Simulation summary

[GFN1-xTB (tight binding)] ordered MoS₁.₂₅Se₀.₇₅ (P3m1), +2% (0001) biaxial strain (remark: doubtful: it relaxed to a cell whose proportions differ from the given one's by over 8%): energy relative to the unstrained cell = 7.827 meV/atom, mean in-plane stress, positive in tension = 3.234 GPa